Simulation summary

* monoclinic vanadium pentoxide [Cc]: r2SCAN+U net magnetic moment 0.00 μB per atom
* orthorhombic Al$_{2}$MnTe$_{4}$ [Amm2]: r2SCAN meta-GGA volume 32.1 Å³ per atom
* GdAu3 [Pmmn]: r2SCAN meta-GGA density 15.31 g/cm³, energy above competing phases -36 meV/atom, cohesive energy 4.29 eV/atom, states at Fermi level 0.32 per eV per atom
* HfNAt [Pmmn]: r2SCAN+rVV10 formation energy -1.54 eV per atom
* orthorhombic CoScSi$_{3}$ [Cmmm]: r2SCAN meta-GGA shear modulus 79 GPa, Young's modulus 199 GPa
* hexagonal OsRe$_{3}$N [P$\bar{6}$m2]: r2SCAN meta-GGA net magnetic moment 0.00 μB per atom
* Ru2FeGa [Fm-3m]: r2SCAN meta-GGA energy above competing phases -39 meV/atom, states at Fermi level 0.65 per eV per atom
* orthorhombic InMgBr$_{3}$ [Pnma]: DFT (PBE) net magnetic moment 0.00 μB per atom
* orthorhombic Ni$_{3}$Cs$_{2}$Se$_{4}$ [Fmmm]: DFT (PBE) density 4.90 g/cm³, energy above competing phases -70 meV/atom, cohesive energy 3.57 eV/atom
* orthorhombic Pd$_{3}$Cs$_{3}$S$_{4}$ [Cmmm]: r2SCAN meta-GGA density 4.47 g/cm³, energy above competing phases 117 meV/atom, cohesive energy 3.43 eV/atom, states at Fermi level 0.53 per eV per atom
* tetragonal PbTl$_{2}$Br$_{4}$ [I$\bar{4}$2d]: DFT (PBEsol) computed least direct gap 2.48 eV
* WOCl3 [C2/m]: DFT (PBE) density 3.60 g/cm³, energy above competing phases 131 meV/atom, cohesive energy 4.32 eV/atom
* Gd2NiSiI [P63mc]: r2SCAN+rVV10 bulk modulus 66 GPa
* triclinic K$_{5}$As$_{2}$O$_{4}$N$_{9}$ [P1]: DFT-LDA formation energy -0.89 eV per atom
* PbGeO3 [Pm-3m]: r2SCAN meta-GGA density 9.61 g/cm³, energy above competing phases 177 meV/atom, cohesive energy 4.51 eV/atom [experiment: PbGeO3 (phase not stated): density = 6.54 g/cm³ (single crystal)]
* CsK2Zn3As3 [P-62m]: HSEsol computed least direct gap 1.10 eV, density 4.25 g/cm³, energy above competing phases 20 meV/atom